Simulation summary

crystal	system	functional	remark	O 1s BE shift (initial state only) vs. mean O BE of the defect-free film [eV]	initial-state O 1s core-level binding energy shift relative to the same atom in the defect-free structure [eV]
amorphous In<sub>2</sub>O<sub>3</sub>	O atom (bonded to 3 In; 1.71 Å from the defect) at interstitial H (charge +1; as a hydroxyl; nearest metals In at 2.6 Å, In at 2.7 Å, In at 2.8 Å, In at 2.9 Å and In at 3.1 Å)	DFT-r2SCAN	not checked against measurements; a learned potential made the glass; without the cell's charged background, about 0.2 eV higher per unit of positive charge; with the core hole its sign may differ	0.27	0.46